Crystal	Space group	System	Functional	Remark	Result	experiment
monoclinic Ti8As2S9	C2/m, no. 12	-	r2SCAN	the magnetic order is undecided	largest atomic moment 0.37 μB; magnetisation 0.00 T; size of the spin polarisation at Fermi level 0.00 %; lead of parallel spins over the best other order -3 meV per magnetic atom	-
tetragonal KIr4Si4	P4/mmm, no. 123	-	r2SCAN	-	magnetic moment 0.00 μB/atom	-
NiCu5SnGe	Pm	(100) surface	r2SCAN	on the CuGe side of (100), next to Cu and Ni	barrier to splitting adsorbed H2 in r2SCAN 0.00 eV; energy of H2's fragments side by side in r2SCAN -0.40 eV	-
zinc-blende CdSe	F-43m	-	r2SCAN	-	formation energy -0.77 eV/atom	CdSe (α, P63mc): formation enthalpy = -141.9 kJ/mol (298.15 K, from vapour pressure at 813-1013 K, Knudsen effusion)
NiPd4Cu	P-3m1	(0001) surface, slab: large	RPBE	-	adsorption energy of O by RPBE 1.74 eV; adsorption energy of OH by RPBE 1.01 eV; adsorption energy of O less that of OH by RPBE 0.73 eV	-
trigonal ordered Rb0.5Na0.5CaI3	P-31m, no. 162	-	r2SCAN+rVV10	-	shear modulus 6 GPa; Young's modulus 15 GPa	-
tetragonal TiTaO4	I41md, no. 109	-	r2SCAN	-	volume 11.3 Å³/atom	-
Au8WTcSb6F48	P-1	-	r2SCAN+rVV10	-	volume 14.8 Å³/atom	-
orthorhombic TaWCoNiB2	Pmn21, no. 31	(120) surface, treated as non-magnetic	r2SCAN	-	work function 4.81 eV	-
monoclinic CoPd2Pt2	P2/m, no. 10	(001) surface	RPBE	-	adsorption energy of whole O2 in RPBE -0.28 eV	-
MgNi4O8	R-3m	(0001) surface	HSE06, as a correction to r2SCAN+U+rVV10	about 1.9 eV more on a face of like energy; a learned potential puts a cut that couldn't be used 0.11 J/m² lower	ionisation energy by HSE06 5.25 eV; electron affinity by HSE06 3.33 eV	-
tetragonal Cs2CaAt2I2	I4/mmm, no. 139	-	r2SCAN+rVV10	-	volume 51.0 Å³/atom	-